Simulation summary

C1 N5 Nb5 Zr1 (P4mm)
functional: PBE
remark: doubtful: it includes the strain energy of another functional's geometry
E_f: -1.04 eV/atom